r2SCAN meta-GGA run on Ni4GePt (#187), on the lattice of Ni4GeSi finished: computed band-gap energy = 0.0 eV
DFT-LDA run on Pt3S3Te2Se, 2D slab, +1% biaxial strain in its plane finished: computed band-gap energy = 1.1 eV
PW91 run on FeCrB4 (#187), +1% uniaxial strain along [1-100] finished: computed band-gap energy = 0.0 eV
DFT (PBE) run on Mn2LaSi2 (#139), +4.5% uniaxial strain along [110] finished: computed band-gap energy = 0.0 eV